DFT results

Crystal; Symmetry; System; Method; Remark; Result; measured
GeBi2Te4; R3m; sheet, 1 layer; rVV10; doubtful; valence band maximum below the vacuum level 5.43 eV; -
PtCu6(100) surface; C2/m, #12; thickness t = 12.9 Å; MEAM (force field); -; E_surf 1.27 J m-2; -
WMoSeTe3; Imm2, #44; -; optB88-vdW; -; ΔHf -0.23 eV per atom; -
Janus SnSSe; P3m1; -; PET-OMat-S+D3(BJ) (machine-learned potential); -; cell volume per atom 24.3 A^3/atom; -
CdTeMoO6; P-421m, #113; -; r2SCAN+D3(BJ); -; "lattice constant a 5.266 Å; lattice constant c 9.010 Å; ρ_calc 5.741 g/cc; mean nearest-neighbour (NN) spacing 1.864 Å; mean layer spacing 9.010 Å"; a = 5.286 Å (tetragonal), density = 5.682 g/cm³ (tetragonal, calculated from X-ray cell)
In2Ga2PAs2Sb; Pm; -; MACE-MPA-0 (machine-learned potential); -; ΔHf -0.22 eV per atom; -
RuNiGe2; P21; (001) surface, 14.2 Å film; PBE; -; DOS near EF (about ±0.2 eV) 0.533 states/eV per atom; -
Cd2ZnTe3; Cm, #8; Zn-site Ag, 1 in every 5 substituted; PBEsol; -; "lattice constant a 7.765 Å; length of lattice vector b 13.45 Å; lattice constant c 4.494 Å; ⟨d⟩ from the doped site to its 4 NNs 2.725 Å; volumetric strain based on volume per atom 0.324 %"; -